First-principles data

According to DFT-r2SCAN, a Sb-on-N substitution in β-Si3N4 (N site in a shell of 3 Si, mean radius 1.74 Å, charge states +2 and +1 with net moments of 0 μB and 1 μB respectively, the +2 state being metastable) (remark: it has rearranged away from the named sites; one charge is never the lowest (negative U); such energies were too low in their lab check) has a photon energy of vertical emission on electron capture at charge +2, if radiative of 2.46 eV, a vertical photoionization energy for electron emission from charge state +1 of 4.86 eV, a vertical luminescence energy for valence-band hole capture, initial defect charge +1 of 0.13 eV and a vertical optical ionization energy, hole to the valence band, initial charge state +2 of 2.52 eV. According to DFT-r2SCAN, a Li-on-Ga substitution in beta-Ga2O3 (Ga site in a shell of 6 O, mean radius 2.00 Å, charge states -1 and -2 with net moments of 1 μB and 0 μB respectively, the -1 state being metastable) (remark: such values missed their lab check) has a FWHM at 0 K of the luminescence from electron capture by a centre of charge -1 of 0.45 eV. According to r²SCAN with half a core hole, an O atom (neighbours In at 2.07 Å (which has 5 O), Zn at 2.12 Å (4 O), In at 2.21 Å (6 O), In at 2.55 Å (5 O); 2.93 Å from the defect) at an O vacancy (charge +2; the missing O was bonded to 3 In; nearest metals In at 1.9 Å, In at 2.1 Å, In at 2.6 Å, Zn at 2.9 Å and Zn at 3.3 Å) in amorphous In-Zn oxide (In:Zn = 1:1) (1 eV broadening, energy scale calibrated to ZnO's measured peak) (remark: such values missed their lab check; a learned potential made the glass) has an O K-edge onset energy (σ = 0.25 Mb) of 530.80 eV, a center of mass of the O K-edge XAS spectrum between 528 and 548 eV of 537.86 eV, a photon energy of the 1st of 2 absorption maxima at the oxygen K edge of 533.9 eV and a photon energy of O K-edge absorption peak 2 of 2 of 536.7 eV. At the r²SCAN with semicore states level, a Zn atom (bonded to 4 O at 1.89 to 2.06 Å) in In-Ga-Zn oxide (amorphous, 3:1:2 metal atomic ratio) (defect-free, melt-quenched sample 1) (remark: such values missed their lab check; a learned potential made the glass) shows a ⁶⁷Zn C_Q of -14.4 MHz.